Computed values

Zr₆PtSn (Pm-3, No. 200) by DFT-PBEsol -> E_f -0.53 eV atom⁻¹
Ba₂Pt₃AuSn₄ (P-4m2, No. 115) by DFT-PBEsol -> E_f -0.77 eV atom⁻¹
ScNb3Co8 (R3m) by DFT (r2SCAN) (remark: doubtful: a missing or small moment may come from starting with too little spin, or none) -> E_f -0.03 eV atom⁻¹
TiGe (P2₁3, No. 198) by MACE-MPA-0 (machine-learned potential) -> E_f -0.50 eV atom⁻¹
PdCu₁₅ (P-6m2, No. 187) by hybrid DFT (HSE06) -> E_f -0.02 eV atom⁻¹
Ba₃IrO₆ (Fm-3m, No. 225) by TPSS (remark: doubtful: it includes the strain energy of another functional's geometry) -> E_f -1.98 eV atom⁻¹
In₄AlN₄As (R3m, No. 160) by BLYP (remark: doubtful: it includes the strain energy of another functional's geometry) -> E_f -0.12 eV atom⁻¹
NiAgAl2 (Imm2) by r²SCAN+rVV10 (remark: doubtful: it includes the strain energy of another functional's geometry) -> E_f -0.19 eV atom⁻¹
CoAgCu₂ (Pmm2, No. 25) by SevenNet-0 (machine-learned potential) -> E_f 0.21 eV atom⁻¹
Rb₄ZnCdPbSn (Cm, No. 8) by AM05 (remark: doubtful: it includes the strain energy of another functional's geometry) -> E_f -0.14 eV atom⁻¹
BeAsP (Pna2₁, No. 33) by DFT (r2SCAN) -> E_f -0.29 eV atom⁻¹
SrLiP (P6₃/mmc, No. 194) by DFT (LDA) -> E_f -1.05 eV atom⁻¹
Co₂Ga₂Sn (P-3m1, No. 164) by DFT (r2SCAN) -> E_f -0.04 eV atom⁻¹
CuTa3Nb2Ru6 (P4mm) by SevenNet-l3i5 (machine-learned potential) -> E_f -0.29 eV atom⁻¹
Be₂Ag₄SiGeTe₈ (Amm2, No. 38) by LAK (remark: doubtful: it includes the strain energy of another functional's geometry) -> E_f -0.11 eV atom⁻¹
Ta₂Fe₃Ni₄ (C2/m, No. 12) by mBEEF (remark: doubtful: it includes the strain energy of another functional's geometry) -> E_f -0.14 eV atom⁻¹